DFT results

According to HSE06-D3(BJ)//r2SCAN+rVV10, the reaction Te (adatom) + Si (top layer) → Te (top layer) + Si (adatom) (incorporation of an adatom) on adsorbate-free Si(001)-(2×1) strained biaxially by −3.0% in the surface plane (slab model with a 2.22 nm² lateral cell) (remark: not checked against measurements) has an E_incorp (negative if energetically favourable) of 0.19 eV.
According to RPBE//r2SCAN+rVV10, the reaction S (adatom) + Si (top layer) → S (top layer) + Si (adatom) (incorporation of an adatom) on adsorbate-free Si(001)-(2×1) strained biaxially by −3.0% in the surface plane (slab model with a 2.22 nm² lateral cell) (remark: not checked against measurements) has an E_incorp (negative if energetically favourable) of 0.22 eV.
At the RPBE//r2SCAN+rVV10 level, the reaction Ga (adatom) + As (top layer) → Ga (top layer) + As (adatom) (incorporation of an adatom) on clean Si(001)-2×1 terminated by a monolayer of As (slab model with a 2.36 nm² lateral cell) (remark: not checked against measurements) shows an E_incorp (negative if energetically favourable) of 0.33 eV.